According to r2SCAN+rVV10, the reaction Ru(tmm)(CO)3 → Ru(tmm)(CO)2* + CO* (Ru(tmm)(CO)3 = tricarbonyl(trimethylenemethane)ruthenium) at a full inhibitor layer of 1-octanethiol (bound by OctSH → C8H17S* + ½ H2; 5.6 per nm²), less one molecule per cell, on bare (100) face of TiN (cell footprint 1.78 nm²) (remark: not checked against measurements; a higher saddle may lie on the way; from a constrained structure, not a true saddle; its electronic state is in doubt; the reference layer relaxed to a lower form) has an activation barrier (from the adsorbed state) of 2.48 eV.
At the r2SCAN+rVV10 level, the reaction OctPO3H2 → C8H18O3P* + H* (by O-H scission; OctPO3H2 = octylphosphonic acid) on amorphous HfO2 with 6.7 OH per nm² (2.39 nm² cell) (remark: this method missed its lab check on barriers; a lower path may exist; one patch of a glass that a learned potential made) shows an activation barrier (from the adsorbed state) of 0.03 eV and a transition-state energy (relative to the separated reactants) of -2.36 eV.